Formula & Space group & Case & Functional & Remark & Result \\
\hline
1T-HfSe$_2$ & No. 164 & - & PBE+D3(BJ) & - & mean atomic volume 24 Å^3/atom \\
CdI2-type SnSe$_2$ & - & +2% uniaxial strain along [1-100] & PET-MAD-S 1.6+D3(BJ) (machine-learned potential) & without LO-TO splitting & highest phonon wavenumber at q = 0 (without LO–TO splitting) 250 cm⁻¹ \\
MoW$_2$O$_9$ & No. 65 & - & PET-MAD-S 1.6 (machine-learned potential) & - & mean atomic volume 15 Å^3/atom \\
HfZr$_5$CN$_5$ & No. 156 & - & PET-OMAD-S (machine-learned potential) & - & lowest Γ-point phonon frequency excluding acoustic modes (imaginary reported as negative) 81.65 cm⁻¹ \\